Calculated properties

Q: What does DFT (r2SCAN) give for AlMnCrTi (space group No. 216)?
A: The D(E_F) is 0.44 per eV per atom.

Task: estimate the DFT (r2SCAN) result for Zn₄Rh₂Ba₃ (space group No. 12).
Answer: reflectance at a wavelength of 450 nm 57 %, reflectance at a wavelength of 550 nm 55 %, reflectance at a wavelength of 633 nm 54 % and reflectance at a wavelength of 650 nm 54 %